Simulation summary

r²SCAN gives the 10 O atoms (those within 4 Å of the defect) at an O vacancy (charge +2; the missing O was bonded to 1 Ga and 2 Zn; nearest metals Zn at 2.2 Å, Ga at 2.3 Å, Zn at 2.5 Å, Zn at 3.1 Å and Ga at 3.7 Å) in InGaZnO4 (amorphous, low density, 5.53 g/cm³) (remark: not checked against measurements; a learned potential made the glass; without the cell's charged background, about 0.2 eV higher per unit of positive charge) an initial-state contribution to the mean oxygen 1s binding-energy shift from the same atoms in the absence of the defect of 0.32 eV.
r²SCAN gives the 12 O atoms (those within 4 Å of the defect) at an O vacancy holding one H (charge +1; as H on metal; the missing O was bonded to 2 In and 1 Ga; nearest metals In at 2.0 Å, In at 2.4 Å, Ga at 2.4 Å, Ga at 3.2 Å and Zn at 3.5 Å) in amorphous In-Ga-Zn-O (In:Ga:Zn = 3:1:2) (remark: not checked against measurements; a learned potential made the glass; without the cell's charged background, about 0.2 eV higher per unit of positive charge) an initial-state contribution to the mean oxygen 1s binding-energy shift from the same atoms in the absence of the defect of 0.07 eV.
r²SCAN predicts that the 19 O atoms (those within 4 Å of the defect) at an O vacancy holding one H (charge -1; as H on metal; the missing O was bonded to 1 In, 2 Ga and 1 Zn; nearest metals Zn at 1.5 Å, Ga at 1.8 Å, Ga at 2.1 Å, Zn at 2.6 Å and In at 3.6 Å) in amorphous In-Ga-Zn-O (In:Ga:Zn = 2:3:1) (remark: not checked against measurements; a learned potential made the glass; metals trap two of the electrons, and in HSE06 such forms are almost never as stable as charge +1; without the cell's charged background, about 0.2 eV higher per unit of positive charge) has an initial-state contribution to the mean oxygen 1s binding-energy shift from the same atoms in the absence of the defect of -0.07 eV.
r²SCAN gives the 11 non-hydroxyl O atoms (those within 4 Å of the defect) at interstitial H (charge -1; as a hydroxyl; nearest metals In at 2.6 Å, In at 2.6 Å, In at 2.6 Å, In at 2.8 Å and In at 3.1 Å) in amorphous In-Ga-O with In:Ga = 3:1 (remark: not checked against measurements; a learned potential made the glass; it may ionize in a larger cell; metals trap two of the electrons, and in HSE06 such forms are almost never as stable as charge +1; includes a lasting rearrangement of the glass; without the cell's charged background, about 0.2 eV higher per unit of positive charge) an initial-state contribution to the mean oxygen 1s binding-energy shift from the same atoms in the absence of the defect of -0.29 eV.
PBEsol on HSE06+D3(BJ) geometries gives the model's 54 O atoms bonded to three Hf in the amorphous HfO2 in a stack of a-HfO2 on monolayer WSe2 (remark: atoms' shifts narrowly missed their lab check; one small model of the interface) an average initial-state binding-energy shift ΔE_B of the O 1s level from its mean in the interior of the amorphous HfO2 of -0.09 eV, a lowest initial-state contribution to the oxygen 1s chemical shift from the mean peak position inside the amorphous HfO2 of -0.63 eV and a maximum O 1s binding-energy shift in the initial-state approximation, referenced to the mean in the amorphous HfO2 interior of 0.49 eV.
r²SCAN predicts that the 12 O atoms (those within 4 Å of the defect) at an O vacancy (charge 0; the missing O was bonded to 1 In, 1 Ga and 1 Zn; nearest metals Ga at 1.4 Å, Zn at 1.6 Å, In at 2.4 Å, Ga at 3.1 Å and In at 3.4 Å) in amorphous In-Ga-Zn-O (In:Ga:Zn = 1:3:2) (remark: not checked against measurements; a learned potential made the glass) has an initial-state contribution to the mean oxygen 1s binding-energy shift from the same atoms in the absence of the defect of 0.04 eV.
PBEsol on r²SCAN geometries gives the model's 3 O atoms bonded to two Hf and one W in the monoclinic HfO2(010) in a stack of monoclinic HfO2(010) between W(110) electrodes (remark: atoms' shifts narrowly missed their lab check; one small model of the interface; the shift's zero is unsure by a few tenths of an eV) a site-averaged O 1s core-level binding-energy shift (initial-state approximation, referenced to the mean for monoclinic HfO2(010) sites 3 to 5.5 Å from the metal) of 0.09 eV, a lowest initial-state O 1s XPS chemical shift, referenced to the average peak position in monoclinic HfO2(010) between 3 and 5.5 Å from the metal of 0.02 eV and a maximum initial-state contribution to the O 1s chemical shift with respect to the average over monoclinic HfO2(010) sites 3 to 5.5 Å from the metal of 0.18 eV.
r²SCAN predicts that the 17 O atoms (those within 4 Å of the defect) at an O vacancy holding one H (charge -1; as H on metal; the missing O was bonded to 3 In; nearest metals In at 1.5 Å, In at 2.1 Å, In at 2.4 Å, Zn at 2.4 Å and In at 3.6 Å) in amorphous In-Zn oxide (In:Zn = 2:1) (remark: not checked against measurements; a learned potential made the glass; it may ionize in a larger cell; metals trap two of the electrons, and in HSE06 such forms are almost never as stable as charge +1; includes a lasting rearrangement of the glass; without the cell's charged background, about 0.2 eV higher per unit of positive charge) has an initial-state contribution to the mean oxygen 1s binding-energy shift from the same atoms in the absence of the defect of 0.04 eV.